First-principles data

DFT (r2SCAN) predicts that the (110) surface of Ca2SnGe2 [P4/mbm] (another cut) has an E<sub>surf</sub> of 0.69 J m⁻².
DFT (r2SCAN) gives the (130) surface of K3Au4 [Cmcm] an E<sub>surf</sub> of 0.37 J m⁻².